First-principles data

Formula & Symmetry & Case & Theory & Result \\
\hline
monoclinic Co5 Ru1 & No. 12 & ε_biax = -3% in the (100) plane & PBEsol & DOS near EF (about ±0.2 eV) 1.529 states/eV per atom; spin polarisation in the vicinity of the Fermi level -17.59 %; maximum site-projected spin moment 1.442 Bohr magnetons; average in-plane stress (tensile positive) -18.71 GPa \\
cubic K1 Re2 S6 & No. 227 & - & r2SCAN+rVV10 & mean atomic volume 25 Å³ per atom \\
Bi2PbSnO6 & R-3 & - & PBEsol & formation energy from the elements -1.3 eV/atom \\
tetragonal Co1 Te2 Zn1 & No. 115 & ε_biax = +1.5% in the (001) plane & PBEsol+U & maximum site-projected spin moment 2.301 Bohr magnetons \\